Calculations on an O interstitial near the Al₂O₃/Al₀.₂₅Ga₀.₇₅N(0001) interface (5.9 Å into the Al0.25Ga0.75N from interface 1, the Ga face, (0001), of Al0.25Ga0.75N against Al2O3, bonded to 1 Al + 3 Ga at charge +2, bonded to 1 Al + 2 Ga at charge -2) with TASK (remark: one site in one model; its depth differs with its charge; the same calculation in HSE06 missed its lab check) yield a Fermi level position above the Al₀.₂₅Ga₀.₇₅N VBM where the stable charge state changes between 0 and -2 of 2.48 eV.
With HISS, we obtain for a •N≡Si2Ga dangling bond with an added F, near the interface of Si₃N₄ on polar-face Al₀.₂₅Ga₀.₇₅N (1.1 Å into the amorphous Si3N4 from interface 1, the metal face, (0001), of Al0.25Ga0.75N against Si3N4) (remark: one site in one model; the glass itself may hold the carrier; a lower structure may be missing; the passivant also bonds to other atoms; the carrier is trapped on other atoms nearby; the same calculation in HSE06 missed its lab check) a Fermi level position above the Al₀.₂₅Ga₀.₇₅N VBM where the stable charge state changes between +2 and +1 of 0.86 eV.
Calculations on V_Al near the SiO₂/Al₀.₂₅Ga₀.₇₅N interface on the polar faces of Al₀.₂₅Ga₀.₇₅N (0.6 Å into the Al0.25Ga0.75N from interface 1, the metal face, (0001), of Al0.25Ga0.75N against SiO2, at a site bonded to 3 N + 1 O) with HSE06 (remark: one site in one model; includes a wider rearrangement of the stack; this method missed its lab check) yield a Fermi level position above the Al₀.₂₅Ga₀.₇₅N VBM where the stable charge state changes between +2 and -1 of 1.68 eV, a trap level (+2/-1) below E_C of Al₀.₂₅Ga₀.₇₅N of 2.04 eV, a trap energy E_T − E_V for the +2/-1 transition, with respect to the a-SiO₂ valence band of 2.66 eV and a depth of the (+2/-1) defect level below the conduction band edge of amorphous SiO₂ of 4.81 eV.